According to PBEsol ΔSCF on HSE06+D3(BJ) geometries, a Mo atom (bonded to 5 S at 2.36 to 2.37 Å; 2.4 Å from the defect's centre; 2.9 Å into the monolayer MoS2 from the other interface) at an S vacancy (charge +1; spin moment 1 μB; 1.5 Å into the monolayer MoS2 from the interface) in a stack of amorphous SiO2 on monolayer MoS2 (remark: atoms' shifts narrowly missed their lab check; one small model of the interface; includes a wider rearrangement of the stack; atoms move off their sites) has an initial-state part of the Mo 3d shift (relative to the mean line inside the monolayer MoS2 without the defect) of 0.36 eV.

At the PBEsol ΔSCF on HSE06+D3(BJ) geometries level, a Mo atom (bonded to 5 S at 2.36 to 2.40 Å and 1 Cl at 2.81 Å; bonded to the added Cl; 3.0 Å into the monolayer MoS2 from the other interface) at Cl on S's site with added H (charge 0; spin moment 2 μB; 0.5 Å into the monolayer MoS2 from the interface) in a stack of amorphous HfO2 on monolayer MoS2 (remark: atoms' shifts narrowly missed their lab check; one small model of the interface) shows an initial-state part of the Mo 3d shift (relative to the mean line inside the monolayer MoS2 without the defect) of -0.62 eV and a final-state (screening) part of the Mo 3d shift (relative to the mean line inside the monolayer MoS2 without the defect) of -0.09 eV.